First-principles data

We ran optPBE-vdW on a (110) slab of Pd8Zn2Sb (C2/m, No. 12) (film 3.9 angstroms in thickness) (remark: doubtful: it includes the strain energy of another functional's geometry) and found that its surface energy is 1.5 J/m².
When a (101) slab of ordered Ta0.1Nb0.9 (P4/mmm, No. 123) (film 9.6 angstroms in thickness) is calculated with GGA-PBEsol, the density of states within about 0.2 eV of the Fermi level is 1.129 states/eV per atom.
We ran PBEsol+DMFT on delta′-Ti2N and found that its largest lasting moment of a d shell in the paramagnet is 0.077 μB, its largest instantaneous moment of a d shell is 1.558 μB and its mass enhancement of the quasiparticles is 1.200.
When the (11-20) surface of SrRhF6 (R-3m) (7.2 Å film) is calculated with r²SCAN+D3(BJ), the largest spin moment on one atom is 0.629 μB.
When a neutral Bi-on-Sb antisite in K4Ag2SbBi (Amm2) (32-atom cell, from the pure elements) is calculated with r²SCAN+rVV10, the defect formation energy is 0.4 eV.
When a Bi dopant on a Cd site (site 3 of 3) in ordered Cd0.75Hg0.25Se0.25Te0.75 (P1, No. 1) (1/12 substitution) is calculated with HSE, the calculated widest gap near the Fermi level is 0.769 eV and the calculated gap between filled and empty levels is 0.000 eV.
We ran GGA-PBEsol on the (100) surface of CdZn4Te5 (I-4) (14.6 Å film) and found that its surface energy is 0.6 J/m².
When SrPd4Ag (F-43m, No. 216) is calculated with r²SCAN, the density of states within about 0.4 eV of the Fermi level is 0.569 states/eV per atom.
When a (110) slab of CdGaNO (Pca21, No. 29) (film 8.9 angstroms in thickness) is calculated with DFT-LDA, the electron affinity is 5.0 eV.
When PtAu4 (I4/m, No. 87) is calculated with PET-MAD-S 1.6 (machine-learned potential), the energy of formation is 0.0 eV per atom.
When a neutral Pd vacancy defect (next to 4 Bi and 8 Pd) in MnPd6Bi (P4/mmm, No. 123) (supercell of 32 atoms) is calculated with r²SCAN, the mean outward shift of the defect site's first shell of neighbours is -0.032 Å and the largest shift of a host atom is 0.059 Å.
When Cu2CdO4 (Fd-3m, No. 227) is calculated with GGA-PBEsol, the energy of formation is -0.6 eV per atom.